Simulation summary

With LAK on r²SCAN geometries, we obtain for α-Ga<sub>2</sub>O<sub>3</sub> (R-3c) with Ti at 6.25% of the Ga positions and a dopant density of 2.6 × 10²¹ /cm³ (periodic array of neutral dopants, at the undoped r2SCAN lattice, site symmetry 1, no spin-orbit coupling) (remark: not checked against measurements; another form is close in energy, and other methods may prefer it) a magnetic moment per dopant of 1 μB, a magnetic moment on Ti of 0.88 μB and a magnetic moment on Ti's neighbors of -0.01 μB. Calculations on F-43m BAs with [O_As] = 1.1×10²¹ cm⁻³ (3.12% of As sites) (periodic array of neutral dopants, at the undoped r2SCAN lattice, site symmetry mm2, no spin-orbit coupling) with HSE06 on r²SCAN geometries (remark: not checked against measurements; another form is close in energy, and other methods may prefer it) yield a magnetic moment per dopant of 1 μB, a magnetic moment on O of 0.03 μB and a magnetic moment on O's neighbors of 0.35 μB. With LAK on r²SCAN geometries, we obtain for Hf-doped InP (F-43m, 6.1×10²⁰ cm⁻³, 3.12% of In sites substituted) (periodic array of neutral dopants, at the undoped r2SCAN+rVV10 lattice, no spin-orbit coupling) (remark: not checked against measurements; dopant states pin the Fermi level, so the carrier count is an estimate) a magnetic moment per dopant of 0.94 μB, a magnetic moment on Hf of 0.41 μB and a magnetic moment on Hf's neighbors of -0.04 μB. With r²SCAN, we obtain for Re-doped InGaZnO<sub>4</sub> (R3m, 11.1% of Ga sites substituted, 1.4×10²¹ cm⁻³) (crystal with Ga and Zn in separate layers, periodic array of neutral dopants, at the undoped r2SCAN lattice, site symmetry m, no spin-orbit coupling) (remark: not checked against measurements; another form is close in energy, and other methods may prefer it) a magnetic moment per dopant of 4 μB, a magnetic moment on Re of 2.86 μB and a magnetic moment on Re's neighbors of 0.39 μB.